Compound  Space group  Functional  Remark  Compression modulus [GPa]  experiment
Cu3BiS4  P-43m  MACE-MPA-0 (machine-learned potential)  -  59  -
cadmium monoxide  Fm-3m  r2SCAN+rVV10  -  155  bulk modulus 148 GPa (halite, static compression)
HfMnAg  I4mm  MACE-MPA-0 (machine-learned potential)  doubtful: it relaxed to a cell whose proportions differ from the given one's by over 8%  99  -
InAl2As3  Imm2  DFT (PBEsol)  -  67  -
Pb2AuO2I  R-3m  r2SCAN meta-GGA  -  54  -
cadmium(II) telluride  Pnma  r2SCAN+D3(BJ)  -  18  CdTe (cubic, F-43m): bulk modulus 42.4 GPa (298 K)
ZrHfGa4  P6/mmm  DFT (PBEsol)  -  123  -
CdCr2SnO6  R3  SevenNet-0 (machine-learned potential)  -  155  -